First-principles data

Compound, Case, Functional, Remark, Calculated band gap (counting any defect levels) [eV]
Lu-doped wurtzite AlN with Lu on 41.7% of cation sites, "relaxed lattice parameters and positions (zero stress), one Al₂₈Lu₂₀N₄₈ SQS, no configurational averaging", HSE06 on r2SCAN+rVV10 geometries, this method missed its lab check, 4.03